First-principles data

Crystal & Symmetry & Case & Theory & Remark & Result \\
\hline
ZnO grown in a hydrogen ambient (10^0 bar, 850 °C, anion share 0.9) with Li at a doping level of 10^15 cm⁻³ and given a post-growth anneal at 850 °C & - & - & HSE (33% exact exchange) with charged-cell correction & hydrogen from H2 or its compound with the anion, whichever gives it the lower chemical potential & acceptor level E$_{A}$ 0.499 eV \\
KZnScTe3 & Cmcm & - & r2SCAN & - & magnetic moment per atom 0.00 μB/atom \\
rhombohedral NiBe$_{4}$Al & #160 & - & r2SCAN & - & mass per unit volume 3.55 g cm⁻³; formation energy ΔE$_{cp}$ relative to the most competing phases 62 meV/atom; E$_{coh}$ per atom 4.15 eV/atom; density of states at the Fermi level 0.17 per eV per atom \\
cubic La$_{3}$Ac & #221 & (210) facet & PBE & - & γ$_{surf}$ 0.80 J/m² \\